Simulation summary

Compound  System  Method  Remark  Fraction of carriers in layer 1 from the bottom at a hole density of 3×10¹³ cm⁻²  Fraction of carriers in layer 2 from the bottom at a hole density of 3×10¹³ cm⁻²  Fraction of carriers in layer 3 from the bottom at a hole density of 3×10¹³ cm⁻²  Fraction of carriers in layer 4 from the bottom at a hole density of 3×10¹³ cm⁻²  Fraction of carriers in layer 1 from the bottom at a hole density of 1×10¹³ cm⁻²  Fraction of carriers in layer 2 from the bottom at a hole density of 1×10¹³ cm⁻²
4-layer stack of BN in Ab Bc Ab Bc stacking  site order bottom to top, uppercase = anion, symmetric double-gate doping, Tel = 300 K, fixed ions  LDA  not checked against measurements  0.46  0.05  0.22  0.27  0.49  0.07